Calculated properties

Compound; Case; Theory; Remark; net p-electron spin within the atom's projector augmented-wave sphere [electrons]
α-quartz SiO2; phosphorus atom occupying an oxygen lattice site, charge +1, spin 1, about C1 symmetry, nucleus: O with 2 Si at 1.61 to 1.62 Å, 3.25 Å from the atom with the most spin; DFT-HSE06; the ground state is unsure; 0.012